crystal & case & method & remark & uncorrected change in energy on oxygen uptake by the stoichiometric interface, with O$_2$ at 0 K as reference [eV per O added] \\
\hline
ferroelectric o-phase (Pca21) ZrO$_2$ (111) layer between two grounded Ru (0001) contacts & 6 cation planes thick, hcp Ru strained to fit the film, abrupt single-domain model, polarization counted from cubic fluorite, with 1 O added for each outermost cation at its top interface, polarized toward the top interface & PBEsol with a finer k-mesh on r2SCAN+rVV10 geometries & not checked against measurements; includes any change in the interface's reconstruction & -2.54 \\
wurtzite Al$_{0.67}$Sc$_{0.33}$N(0001) film sandwiched between Ti-terminated TiN(111) electrodes under short-circuit conditions & 8 cation planes thick, ordered alloy with zigzag chains of the rarer cation, rock-salt TiN strained to fit the film, single domain, with 1/3 O added for each outermost cation at its top interface, polarized toward the top interface & LDA on r2SCAN+rVV10 geometries & not checked against measurements; the electrode is strained by up to 5.6%; includes any change in the interface's reconstruction & -5.39 \\
ferroelectric o-phase (Pca21) Hf$_{0.5}$Zr$_{0.5}$O$_2$ (001) layer between two grounded Ta-terminated TaN (111) contacts & 8 cation planes thick, ordered alloy, rock-salt TaN strained to fit the film, abrupt single-domain model, polarization counted from cubic fluorite, with 1 O added for each outermost cation at its top interface, polarized toward the top interface & LDA on r2SCAN+rVV10 geometries & not checked against measurements; an electrode reconstructed; an electrode reconstructed in the reference capacitor; includes any change in the interface's reconstruction & -5.01 \\
slab of Pca2_1 Hf$_{0.5}$Zr$_{0.5}$O$_2$(111) in contact on both sides with the (111) surface of short-circuited platinum electrodes & 6 cation planes thick, ordered alloy, fcc Pt strained to fit the film, abrupt single-domain model, polarization counted from cubic fluorite, with 1 O added for each outermost cation at its top interface, polarized toward the top interface & PBEsol on r2SCAN+rVV10 geometries & not checked against measurements; an electrode reconstructed; an energy is sensitive to the k-mesh; an electrode reconstructed in the reference capacitor; includes any change in the interface's reconstruction & -0.82 \\
ferroelectric o-phase (Pca21) HfO$_2$ (001) layer between two grounded Ti-terminated TiN (111) contacts & 8 cation planes thick, rock-salt TiN strained to fit the film, abrupt single-domain model, polarization counted from cubic fluorite, with 1/2 O added for each outermost cation at its top interface, polarized toward the top interface & r2SCAN+rVV10 & not checked against measurements; includes any change in the interface's reconstruction & -5.71 \\